Computed values

Compound  Symmetry  Case  expt.  Method  Remark  E_form [eV atom⁻¹]
hexagonal B₂Ir₃Lu  No. 191  -  -  PET-OMat-S (machine-learned potential)  -  -0.68
AlBSb2  P-4m2  -  -  r2SCAN+D3(BJ)  doubtful: it includes the strain energy of another functional's geometry  0.23
VSnSe2S2  P2/m  2 + 2 superlattice  -  PBE+D3(BJ)  -  -0.54
rhombohedral B₂InO₆Sc  No. 148  superlattice, 1/1 stacking  -  DFT (LDA)  doubtful: it includes the strain energy of another functional's geometry  -2.82
BiScSe₂Te  -  two-dimensional crystal  -  PET-OMAD-S+D3(BJ) (machine-learned potential)  -  -0.74
trigonal NiRu₂  No. 164  -  -  DFT (r2SCAN)  doubtful: it includes the strain energy of another functional's geometry  0.18
SeTeV  -  two-dimensional crystal  -  MACE-MPA-0 (machine-learned potential)  doubtful: it includes the strain energy of another functional's geometry  -0.51
In2SeS  -  sheet  -  PBE+D3(BJ)  -  -0.48
trigonal CoPd₃Se₂Te₂  No. 156  -  -  PET-OMat-S (machine-learned potential)  -  -0.25
tetragonal Si₂W  No. 139  -  formation enthalpy -22 kcal/mol (C11 tetragonal)  DFT-PBE  -  -0.33
monoclinic AlGaN₄Sc₂  No. 10  superlattice, 2/2 stacking  -  DFT-PBE  doubtful: it includes the strain energy of another functional's geometry  -1.38
KTlPb2I6  Amm2  1 + 1 superlattice  -  DFT-PBEsol  -  -0.97
Mg3As2  Pn-3m  -  Mg3As2 (phase not stated): formation enthalpy -0.91 eV/atom (298 K, Knudsen effusion mass spectrometry)  DFT-PBE  doubtful: it includes the strain energy of another functional's geometry  -0.43
trigonal C₃NbTaTi  No. 156  -  -  DFT-PBE  doubtful: it includes the strain energy of another functional's geometry  -0.77
SbScSeTe₂  -  two-dimensional crystal  -  PET-OMAD-S+D3(BJ) (machine-learned potential)  -  -0.55
tetragonal Al₂GaIn₃Sb₆  No. 115  -  -  WC  doubtful: it includes the strain energy of another functional's geometry  -0.09